With MS-PBEl, we obtain for MgCdHgS3 (#44) a hole effective mass (harmonic mean over directions) of 0.430 mₑ.

With HSE, we obtain for F incorporated on the N sublattice in LaRh2Si2N (#139) (substitution level 1/5) (remark: doubtful: it includes the strain energy of another functional's geometry) a ΔE_sub of -1.08 eV.

Calculations on ZrMo2Se4Te2 (Cm) with rVV10 yield a mean atomic volume of 24.4 Å³ per atom.

With MACE-MPA-0 (machine-learned potential), we obtain for a (11-20)-oriented CaAuAs surface (#187) (d_slab = 19.5 Å) a surface energy of 0.80 J m⁻².

With r²SCAN+D3(BJ), we obtain for ordered Al0.625In0.375Se (#8) a formation enthalpy of -0.77 eV atom⁻¹.

With HSE, we obtain for a neutral S-site vacancy (3-fold site) in Tl2Cu2ZrS4 (#12) (simulation box of 27 atoms) a calculated widest band gap in the vicinity of the Fermi level of 0.853 eV and a calculated gap between the highest occupied and lowest unoccupied levels of 0.853 eV.

Calculations on vanadium incorporated on the Zn sublattice in rock-salt zinc oxide (#225) (with 6.25% vanadium) with BLYP yield a total spin moment per cell of 2.926 Bohr magnetons and a maximum spin magnetic moment on a single atom of 2.562 Bohr magnetons.

With r²SCAN+D3(BJ), we obtain for a neutral Sb-site vacancy (3-fold site) in Sb4Se3 (#166) (simulation box of 28 atoms) an average outward movement of the atoms coordinating the defect site of -0.243 Å and a maximum host-atom displacement of 0.248 Å.

With r²SCAN, we obtain for a (110)-oriented Co4Pt5Zn surface (#123) (d_slab = 3.8 Å) a mean nearest-neighbour distance of 2.559 Å, a slab thickness d between the centres of the outermost atoms of 2.393 Å and a minimum atomic pair distance r_min of 2.528 Å.

With GGA-PBEsol, we obtain for MgMnCo3O8 (#5) a maximum spin magnetic moment on a single atom of 2.661 Bohr magnetons.

Calculations on Hf incorporated on the Nb sublattice (site 3 of 4) in Ta2Nb4As3P3 (#1) (substitution level 1/16) with HSE yield a ΔE_sub of -0.17 eV.

Calculations on a (010)-oriented FePt3Ga surface (#15) (d_slab = 14.5 Å) with r²SCAN yield a DOS within ~0.2 eV of E_F of 0.582 states/eV per atom, a spin polarization near E_F of -42.84 % and a maximum spin magnetic moment on a single atom of 3.448 Bohr magnetons.